Simulation summary

Calculations on a Ca dopant on a Pt site (Ca_Pt) in rhombohedral PtTe (space group #166) (with 7.14% calcium) with vdW-DF3-opt2 yield a near-Fermi-level density of states (DOS, window half-width ≈ 0.4 eV) of 0.536 states/eV per atom. With HSE03, we obtain for tetragonal TaW₂Mo₃ (space group #123) a near-Fermi-level density of states (DOS, window half-width ≈ 0.4 eV) of 0.415 states/eV per atom. With HSE12s, we obtain for an In dopant on a W site (In_W) in orthorhombic WPt₂ (space group #71) (1 in every 9 substituted) a near-Fermi-level density of states (DOS, window half-width ≈ 0.4 eV) of 0.403 states/eV per atom. Calculations on a Zr dopant on an In site (Zr_In) in CsCl-type RhIn (space group #221) (with 12.5% zirconium) with hybrid DFT (HSE06) yield a near-Fermi-level density of states (DOS, window half-width ≈ 0.4 eV) of 0.407 states/eV per atom.